At the r²SCAN shifted to the HSE06 gap level, Na₃Li₂IO₆ in #12 shows an index of refraction along a at a wavelength of 589 nm of 1.67, a refractive index for 589 nm light polarised parallel to the b-axis of 1.69 and a refractive index at 589 nm normal to the ab plane of 1.70.

According to r²SCAN+rVV10, TlZnInCl6 in P312 has an energy spacing of the two uppermost valence bands of 0.84 eV.

At the r²SCAN+U+rVV10 level, TlMn₂InCl₆ in #15 shows a V/N of 28.5 Å3/atom.

At the r²SCAN+rVV10 level, FrCuPuTe₃ in #63 shows a magnetic moment per atom of 0.00 Bohr magnetons per atom.

According to DFT-r2SCAN, Na3LiTh2S6 in C2/m has a per-atom electron population of the occupied Th(6d) states of 2.3, a per-atom electron population of the occupied Th(5f) states of 0.7, a VBM-referenced center of mass of the occupied Th 5f partial DOS of -0.64 eV, a per-atom electron population of the occupied S(3p) states of 4.9 and a VBM-referenced center of mass of the occupied S 3p partial DOS of -1.07 eV.

At the r²SCAN+U level, BaLa4Cr4TiO15 in Cmmm shows a maximum local spin magnetic moment μ_spin within a sphere of 2.33 μ_B.

At the DFT-r2SCAN level, Ca₂ScInO in #123 shows an E_form of -1.55 eV atom⁻¹.

According to DFT-r2SCAN, Mg3Ir2Ga7 in C2/c has a resistivity × MFP, worst axis of 49.9 ×10⁻¹⁶ Ω m².